First-principles data

With rev-vdW-DF2, we obtain for N,N'-dimethylacetamidinate adsorbates on the Co/Si-terminated CoSi$_2$(110) surface (1.21 nm² cell, Me-amd: N,N'-dimethylacetamidinate) (remark: not checked against measurements) a mean formation energy per adsorbate (0.8 per nm², against CH4(g), NH3(g) and H2(g)) of 2.67 eV, a mean formation energy per adsorbate (1.6 per nm², against CH4(g), NH3(g) and H2(g)) of 2.76 eV, a mean formation energy per adsorbate (2.5 per nm², against CH4(g), NH3(g) and H2(g)) of 2.85 eV and a mean formation energy per adsorbate (3.3 per nm², against CH4(g), NH3(g) and H2(g)) of 3.06 eV.

Calculations on Th at the Ir Σ3 (112)[1$\bar{1}$0] symmetric tilt GB (fcc) (A = 0.72 nm² per solute) with RPBE (remark: the same calculation in r2SCAN missed its lab check) yield a segregation energy from a substitutional site in bulk Ir (negative if bound) (most stable site) of -1.73 eV.

With DFT-r2SCAN, we obtain for the L12 Al3Sc(111) / 11 atomic planes of Ta-terminated rock-salt TaN(111) / L12 Al3Sc(111) junction (listed from the bottom up, matched at 4:13:4 surface cells, strained by up to 2.1%, each crystal's close-packed rows turned from the last one's by 14° then 14°, the two leads twinned) (remark: an idealized interface) an interlayer spacing (between the TaN and the upper Al3Sc) of 2.40 Å, a shortest N-Al distance (between the TaN and the upper Al3Sc) of 3.58 Å, a shortest N-Sc distance (between the TaN and the upper Al3Sc) of 3.78 Å, a shortest Ta-Al distance (between the TaN and the upper Al3Sc) of 2.65 Å and a shortest Ta-Sc distance (between the TaN and the upper Al3Sc) of 2.85 Å.

With r2SCAN-D4/SMD//B3LYP-D4, we obtain for the aqueous cleavage of the Si-O bond of Si(OSi(OH)3)(OH)2-OSi(OH)3 (a cluster model of SiO2) by HF with H3O⁺ (3 additional explicit water molecules, 1 M preassociated etchant, associative pathway) (remark: this method missed its lab check; in ωB97M-V/SMD it lies below a neighboring minimum, so is no barrier from that side) a Gibbs energy of the second transition state relative to the separated reactants (H transfer, 25 °C) of 32.6 kJ/mol and a Gibbs energy of the third transition state relative to the separated reactants (H transfer, 25 °C) of 31.1 kJ/mol.

Calculations on Zr-site Si ($\mathrm{Si_{Zr}}$) in orthorhombic ordered Hf$_{0.5}$Zr$_{0.5}$O$_2$ [Cmmm, orthorhombic] with DFT-r2SCAN yield a unpaired electrons (charge +2) of 0.0, a unpaired electrons (charge +1) of 1 and a unpaired electrons (charge 0) of 0.0.

With r2SCAN-D4//PBE0-D3(BJ), we obtain for the gas-phase reaction La(NMe2)3 → LaH(NMe2)2 + MeN=CH2 (remark: not checked against measurements) a reaction enthalpy at 298 K of 193.9 kJ/mol.

Calculations on polar orthorhombic (Pca21) Hf$_{0.5}$Zr$_{0.5}$O$_2$ with Sn on 6.25% of the cation sites ((001) layer biaxially strained by -2%, one Hf$_{15}$Zr$_{15}$Sn$_2$O$_{64}$ quasirandom cell, no configurational averaging) with DFT-PBEsol (remark: not checked against measurements) yield a mean static permittivity (at fixed strain) of 22.3, a static permittivity normal to the film (at fixed strain) of 23.7, a mean optical permittivity of 5.33, a static permittivity along the long axis a (at fixed strain) of 19.6, a static permittivity along b (at fixed strain) of 23.5 and a static permittivity along the polar axis c (at fixed strain) of 23.7.

Calculations on polar orthorhombic (Pca21) HfO2 with Sr on 3.12% of the cation sites and compensating vacancies on 1.56% of the O sites ((111) film at +1% biaxial strain, one quasi-random Hf31SrO63 cell) with r2SCAN+rVV10 yield a volume per cation site of 33.75 Å³, a mean polar displacement of the anions from their fluorite sites of 0.273 Å and a mean in-plane stress (positive if tensile) of 3.6 GPa.

With DFT-PBEsol, we obtain for Al-site Ag at the [1$\bar{1}$0] symmetric tilt Σ3 (112) grain boundary in CsCl-type RuAl (A = 0.87 nm² per solute) (remark: not checked against measurements; a lower, rearranged form isn't counted) a Rice-Wang change in the work of separation per solute atom (negative if embrittling) (solute at its most stable site on either fracture surface) of -0.78 eV.

With r2SCAN+rVV10, we obtain for cobalt-doped HfO$_2$ in the polar Pca2_1 phase, Co on 3.12% of cation sites with compensating V_O on 1.56% of O sites (no applied stress, Hf$_{31}$CoO$_{63}$ quasirandom supercell (one configuration), homogeneous reversal via polar-spacer layer interchange) (remark: not checked against measurements; another path to the same state is lower) a switching barrier of 102.8 meV per formula unit.

With transition-state theory on r2SCAN+rVV10, we obtain for the reaction Me* + H* → CH4 (ligand's removal by adsorbed hydrogen; following CH4 → Me* + H*) on pristine Ru(0001) surface (slab model with a 1.01 nm² lateral cell) (remark: not checked against measurements) a log10 of the rate constant of crossing the barrier in s⁻¹ (100 °C) of -2.2, a log10 of the rate constant of crossing the barrier in s⁻¹ (200 °C) of 1.3, a log10 of the rate constant of crossing the barrier in s⁻¹ (300 °C) of 3.7 and a log10 of the rate constant of crossing the barrier in s⁻¹ (400 °C) of 5.3.

Calculations on the dissociative attachment of a free electron to HfCl$_2$(OH)$_2$ (gas phase, products HfCl(OH)$_2$⁻ and Cl) with r2SCAN-D4//ωB97X-D3(BJ) (remark: not checked against measurements) yield a thermochemical threshold energy at 0 K of 4.69 eV.